DFT results

Calculations on AlB3N2P2 (R3m) with MACE-MPA-0 (machine-learned potential) yield a shear modulus (Hill average) of 72.93 GPa, a Young's modulus (Hill average) of 192.4 GPa, an elastic constant C11 of 277.8 GPa, an elastic constant C12 of 161.8 GPa, an elastic constant C13 of 93.37 GPa and an elastic constant C33 of 345.8 GPa.